Computed values

amorphous In-Ga-Zn oxide (In:Ga:Zn = 2:1:1), In atom (bonded to 5 O; to 6 O without the defect; 2.78 Å from the defect) at interstitial H (charge -1; as H on metal; nearest metals In at 1.8 Å, Zn at 2.0 Å, In at 2.8 Å, In at 2.9 Å and Ga at 2.9 Å) by LAK on r2SCAN geometries (remark: such values missed their lab check, which had only other elements; a learned potential made the glass; usually not the lowest form at this charge) => quadrupole coupling constant C_Q of ¹¹⁵In 179 MHz
low-density amorphous InGaZnO$_{4}$ (5.24 g/cm³), In atom (bonded to 5 O; 3.51 Å from the defect) at interstitial H (charge -1; as H on metal; nearest metals Zn at 1.6 Å, Zn at 1.7 Å, Ga at 2.7 Å, Zn at 3.1 Å and In at 3.1 Å) by HSE06 on r2SCAN geometries (remark: such values missed their lab check, which had only other elements; a learned potential made the glass; usually not the lowest form at this charge) => quadrupole coupling constant C_Q of ¹¹⁵In -316 MHz
amorphous 5:1:6 indium-gallium-zinc oxide, In atom (bonded to 5 O; 3.45 Å from the defect) at an O vacancy holding one H (charge +1; as H on metal; the missing O was bonded to 1 In, 1 Ga and 1 Zn; nearest metals Ga at 1.8 Å, In at 2.0 Å, Zn at 2.8 Å, In at 3.4 Å and Zn at 3.7 Å) by HSE06 on r2SCAN geometries (remark: such values missed their lab check, which had only other elements; a learned potential made the glass) => quadrupole coupling constant C_Q of ¹¹⁵In -221 MHz
amorphous In2O3, In atom (bonded to 5 O; 3.07 Å from the defect) at interstitial H (charge -1; as H on metal; nearest metals In at 1.7 Å, In at 2.0 Å, In at 3.0 Å, In at 3.1 Å and In at 3.1 Å) by LAK on r2SCAN geometries (remark: such values missed their lab check, which had only other elements; a learned potential made the glass; usually not the lowest form at this charge; includes a lasting rearrangement of the glass; the sign means little, as η is near 1) => quadrupole coupling constant C_Q of ¹¹⁵In -221 MHz
amorphous 1:1:4 indium-gallium-zinc oxide, In atom (bonded to 5 O; 3.75 Å from the defect) at an O vacancy holding one H (charge -1; as H on metal; the missing O was bonded to 4 Zn; nearest metals Zn at 1.5 Å, Zn at 1.7 Å, In at 2.1 Å, Zn at 2.7 Å and Zn at 3.3 Å) by LAK on r2SCAN geometries (remark: such values missed their lab check, which had only other elements; a learned potential made the glass; it may ionize in a larger cell; metals trap two of the electrons, and in HSE06 such forms are almost never as stable as charge +1) => quadrupole coupling constant C_Q of ¹¹⁵In 199 MHz
amorphous In-Ga-Zn oxide (In:Ga:Zn = 3:1:2), In atom (bonded to 5 O; 3.85 Å from the defect) at interstitial H (charge -1; as H on metal; nearest metals Zn at 1.7 Å, In at 1.9 Å, In at 2.8 Å, Zn at 3.0 Å and Zn at 3.2 Å) by HSE06 on r2SCAN geometries (remark: such values missed their lab check, which had only other elements; a learned potential made the glass; usually not the lowest form at this charge; includes a lasting rearrangement of the glass) => quadrupole coupling constant C_Q of ¹¹⁵In 144 MHz
amorphous 1:3:2 indium-gallium-zinc oxide, In atom (bonded to 6 O; to 5 O without the defect; 2.77 Å from the defect) at interstitial H (charge +1; as a hydroxyl; nearest metals Ga at 2.5 Å, Zn at 2.7 Å, In at 2.8 Å, Ga at 3.4 Å and Ga at 3.4 Å) by DFT-r2SCAN (remark: such values missed their lab check, which had only other elements; a learned potential made the glass) => quadrupole coupling constant C_Q of ¹¹⁵In 307 MHz, asymmetry parameter η of the electric field gradient tensor 0.41
amorphous 5:1:3 indium-gallium-zinc oxide, In atom (bonded to 6 O; 2.84 Å from the defect) at an O vacancy holding two H (charge +2; as one H on metal and a hydroxyl; the missing O was bonded to 3 In and 1 Zn; nearest metals In at 2.1 Å, In at 2.1 Å, In at 2.6 Å, Zn at 2.7 Å and In at 3.6 Å) by LAK on r2SCAN geometries (remark: such values missed their lab check, which had only other elements; a learned potential made the glass; includes a lasting rearrangement of the glass) => quadrupole coupling constant C_Q of ¹¹⁵In -192 MHz
amorphous 4:1:1 indium-gallium-zinc oxide, In atom (bonded to 5 O; 3.08 Å from the defect) at an O vacancy (charge +2; the missing O was bonded to 3 In and 1 Ga; nearest metals In at 2.2 Å, In at 2.3 Å, In at 2.4 Å, Ga at 2.4 Å and In at 3.1 Å) by HSE06 on r2SCAN geometries (remark: such values missed their lab check, which had only other elements; a learned potential made the glass; the sign means little, as η is near 1) => quadrupole coupling constant C_Q of ¹¹⁵In 123 MHz
amorphous 10:1:1 indium-gallium-zinc oxide, In atom (bonded to 5 O; 2.62 Å from the defect) at interstitial H (charge -1; as a hydroxyl; nearest metals In at 2.6 Å, In at 2.6 Å, In at 2.8 Å, In at 2.9 Å and In at 3.0 Å) by LAK on r2SCAN geometries (remark: such values missed their lab check, which had only other elements; a learned potential made the glass; it may ionize in a larger cell; metals trap two of the electrons, and in HSE06 such forms are almost never as stable as charge +1; includes a lasting rearrangement of the glass) => quadrupole coupling constant C_Q of ¹¹⁵In 258 MHz
amorphous oxide of In and Zn in the atomic ratio 1:1, In atom (bonded to 5 O; to 4 O without the defect; 2.88 Å from the defect) at interstitial H (charge -1; as a hydroxyl; nearest metals In at 2.6 Å, Zn at 2.6 Å, In at 2.6 Å, Zn at 2.7 Å and In at 2.9 Å) by DFT-r2SCAN (remark: such values missed their lab check, which had only other elements; a learned potential made the glass; it may ionize in a larger cell; metals trap two of the electrons, and in HSE06 such forms are almost never as stable as charge +1) => quadrupole coupling constant C_Q of ¹¹⁵In 272 MHz, asymmetry parameter η of the electric field gradient tensor 0.70
amorphous 3:1:1 indium-gallium-zinc oxide, In atom (bonded to 6 O at 2.11 to 2.33 Å), defect-free, quenched sample 4 by LAK on r2SCAN geometries (remark: such values missed their lab check, which had only other elements; a learned potential made the glass) => quadrupole coupling constant C_Q of ¹¹⁵In -182 MHz